{"formula": "Pt16BiSb", "sg": "No. 12", "xc": "r²SCAN", "volume per atom [Å³ per atom]": 16}
{"formula": "BaCuP2O7", "sg": "No. 2", "case": "neutral oxygen vacancy (site 2 of 7), cell size N_atoms = 44", "xc": "GGA-PBEsol", "remark": "doubtful: the moment doesn't fit the electron count, so bands are partly filled on this k-mesh", "net magnetic moment of the simulation cell (spin only) [μB]": 3.813, "highest spin magnetic moment among all atomic sites [μB]": 0.638}
{"formula": "Hf2VS4Se2", "sg": "No. 12", "xc": "r2SCAN+D3(BJ)", "average interlayer spacing [angstrom]": 5.886}
{"formula": "V3Rh2 (101)", "sg": "No. 139", "case": "thickness t = 8.6 Å", "xc": "HISS", "calculated band gap [eV]": 0.0}
{"formula": "ZnIn8 (101)", "sg": "No. 139", "case": "thickness t = 8.2 Å", "xc": "PET-OMAD-S (machine-learned potential)", "surface energy per unit area [J/m^2]": 0.4}
{"formula": "KAl2NbO6", "sg": "No. 15", "xc": "LDA", "remark": "doubtful: it includes the strain energy of another functional's geometry", "formation energy [eV/atom]": -3.0}
{"formula": "Co2PtNi2 (10-11)", "sg": "No. 166", "case": "thickness t = 8.9 Å", "xc": "LDA", "density of states within about 0.2 eV of the Fermi energy [states/eV per atom]": 1.422, "spin polarization around the Fermi energy [%]": -72.76, "highest spin magnetic moment among all atomic sites [μB]": 1.932}
{"formula": "Y4BiTe3", "sg": "No. 139", "xc": "GGA-PBEsol", "elastic modulus C33 [GPa]": 170.2, "elastic modulus C44 [GPa]": 12.39, "Poisson's ratio (Voigt–Reuss–Hill average)": 0.311, "longitudinal wave speed c_L in a polycrystal [km/s]": 3.917, "S-wave velocity of the polycrystalline material [km/s]": 2.053, "θ_D from elastic constants [K]": 223.4}